First-principles data

r2SCAN+rVV10 gives ZrTeSe4 [P2/m] an E_onset (α = 10 μm⁻¹) of 1.385 eV, a reflectance (589 nm) of 44.63 %, a refractive index at 589 nm of 3.492, an imaginary part of the refractive index at 589 nm of 2.247, a refractive index at 193 nm of 1.094 and an imaginary part of the refractive index at 193 nm of 1.631.

HSE06 predicts that a (11-20) slab of Cs3RbNa2As2 (cesium rubidium sodium arsenide) [P3m1] (t_film = 13.5 Å) has an ionization potential of 2.57 eV.

TPSS predicts that neutral Si(Ru) (site 1 of 3) in Ta2Ru3Si2 (tantalum ruthenium silicide) [R3m] (28 atoms/cell) (remark: doubtful) has a net spin magnetization integrated over the cell of 0.018 μB.

PET-OMAD-S (machine-learned potential) gives neutral V(Se) (site 1 of 5) in NbW3Se5Te3 [P3m1] (36-atom supercell, elemental reference states) (remark: doubtful: it includes the strain energy of another functional's geometry) a formation energy of 3.54 eV.

r²SCAN gives a (110) slab of LaYRuCu intermetallic [F-43m] (t_film = 12.2 Å) a specific surface energy of 0.99 J/m^2.

LDA predicts that a (110) slab of Ag2Cu7 intermetallic [Immm] (t_film = 6.3 Å) has a work function of 5.06 eV.

v2-sregTM gives Al substituting for Ga in MgPt5Ga [P4/mmm] (1 in 4) a near-Fermi-level density of states (DOS, window half-width ≈ 0.4 eV) of 0.729 states/eV per atom.

PBEsol+DMFT predicts that Y(La) in SrLaNiO4 (strontium lanthanum nickel oxide) [Cmcm] (sublattice concentration 1/4) has a largest long-lived d-shell local moment in the paramagnetic state of 1.274 μB and a max. instantaneous d moment of 1.580 μB.

mBEEF predicts that neutral N(i) in AuAg3 intermetallic [I4/mmm] (32 atoms/cell) (remark: doubtful) has a near-Fermi-level density of states (DOS, window half-width ≈ 0.4 eV) of 0.304 states/eV per atom.

r²SCAN gives Sc4IrAg3 intermetallic [R-3m] a unit cell dimension a of 4.757 Å and a c of 23.32 Å.

SevenNet-0 (machine-learned potential) gives TiPtSO3 [Cm] an average volume per atom of 12.9 Å³/atom.

HSE06+D3 predicts that Si2SSe3 [C2/m] has a hole eff. mass (directional harmonic avg.) of 1.855 m0.

r2SCAN+rVV10 predicts that Pd(Ir) (site 1 of 3) in Y2Ir4CoSi3 (yttrium iridium cobalt silicide) [P-4m2] (sublattice concentration 1/16) has a near-Fermi-level density of states (DOS, window half-width ≈ 0.4 eV) of 0.465 states/eV per atom, a spin polarization near the Fermi level of -0.64 %, a net spin magnetization integrated over the cell of 7.726 μB and a largest single-site spin moment (m_max) of 2.008 μB.

HSE06 gives CeCd3 intermetallic [I4/mmm] a near-Fermi-level density of states (DOS, window half-width ≈ 0.4 eV) of 0.285 states/eV per atom, a spin polarization near the Fermi level of 3.13 % and a largest single-site spin moment (m_max) of 0.991 μB.

GGA-PBEsol gives neutral V(Cu) (next to 3 Co and 9 Cu) in CoNiCu2 intermetallic [P3m1] (36-atom supercell, elemental reference states) a formation energy of 1.35 eV.

GGA-PBEsol predicts that In2Ga4As3Sb3(10-10) surface [P31m] (t_film = 6.4 Å) has an ionization potential of 5.01 eV.

sX-LDA predicts that PdAsS(001) surface [P213] (t_film = 11.8 Å) (remark: doubtful: the gap is so narrow that the bands may be crossed or inverted) has a computed energy gap of 0.09 eV.

evGW@r2SCAN predicts that a neutral Cl vacancy (site 1 of 3) in TaCl4 [C2/m] (40-atom cell) (remark: doubtful) has a computed width of the largest electronic gap close to EF of 2.318 eV.

HSE06 gives the (110) surface of MnRh2Ga [Fm-3m] (6.3 Å film) (remark: doubtful: it includes the strain energy of another functional's geometry) a specific surface energy of 1.89 J/m^2.

GGA-PBEsol predicts that Ir(Co) (site 1 of 5) in Co5NiCu4 intermetallic [P3m1] (20% Ir-doped) has a near-Fermi-level density of states (DOS, window half-width ≈ 0.4 eV) of 0.916 states/eV per atom, a spin polarization near the Fermi level of -46.45 %, a net spin magnetization integrated over the cell of 6.792 μB and a largest single-site spin moment (m_max) of 1.626 μB.

r²SCAN predicts that a (100) slab of Y4N3 (yttrium nitride) [I4/mmm] (t_film = 4.9 Å) has a mean nearest-neighbor separation of 2.284 Å, a slab thickness between the outermost nuclei of 2.608 Å and a shortest nearest-neighbor distance of 2.243 Å.

PET-MAD-S 1.6 (machine-learned potential) gives In3Se4 (indium selenide) [Fd-3m] an average volume per atom of 27.7 Å³/atom.

r²SCAN predicts that Rb2Cu2HfTe4 (rubidium copper hafnium telluride) [C222] has an average volume per atom of 32.0 Å³/atom.

rev-vdW-DF2 predicts that Li(Ag) (site 1 of 2) in Pt5Ag3 intermetallic [C2/m] (sublattice concentration 1/9) has a near-Fermi-level density of states (DOS, window half-width ≈ 0.4 eV) of 0.921 states/eV per atom.